Computed values

[ωB97X-D3(BJ)] gaseous Ru(CO)3(PMe3)⁺, doublet, cation of: tricarbonyl(trimethylphosphine)ruthenium: shortest Ru-C distance (center to ligand) = 1.972 Å, longest Ru-C distance (center to ligand) = 1.983 Å, Ru-P distance = 2.378 Å, smallest C-Ru-C angle = 92 degrees, largest C-Ru-C angle = 176 degrees, smallest C-Ru-P angle = 87 degrees
[ωB97X-D3(BJ)] gaseous Ru(allyl)I(CO)⁺, doublet, cation of: (allyl)(carbonyl)iodoruthenium: shortest Ru-C distance (center to ligand) = 1.836 Å, longest Ru-C distance (center to ligand) = 2.233 Å, Ru-I distance = 2.476 Å, C-Ru-I angle = 91 degrees, C-Ru-allyl angle = 99 degrees, I-Ru-allyl angle = 142 degrees
[ωB97X-D3(BJ)] gaseous Ru(chd)(CO), name: carbonyl(1,3-cyclohexadiene)ruthenium: shortest Ru-C distance (center to ligand) = 1.873 Å, longest Ru-C distance (center to ligand) = 2.152 Å, C-Ru-chd angle = 124 degrees
[PBE0-D3(BJ)] gaseous Ru(MeCp)2: shortest Ru-C distance (centre to ligand) = 2.168 Å, longest Ru-C distance (centre to ligand) = 2.176 Å, intrinsic atomic orbital charge on the central Ru = 0.57 e, Bader charge on the central Ru = 0.61 e